Simulation summary

| crystal | space group | system | functional | strain energy E_s [meV atom⁻¹] | average in-plane stress (tensile positive) [GPa] |
|---|---|---|---|---|---|
| CdZnSSe | Pmm2 | -1.2% biaxial strain in the (001) plane | PBEsol | 1.543 | -0.773 |
| L12 Pd3Fe | - | +1.5% biaxial strain in the (110) plane | SevenNet-l3i5 (machine-learned potential) | 6.220 | 4.488 |
| tetragonal AlGa2N3 | I-4m2, #119 | -2.25% biaxial strain in the (110) plane | SevenNet-0 (machine-learned potential) | 8.600 | -5.518 |
| cubic cerium(IV) oxide | - | -2.4% biaxial strain in the (001) plane | PET-OMat-S (machine-learned potential) | 19.04 | -9.579 |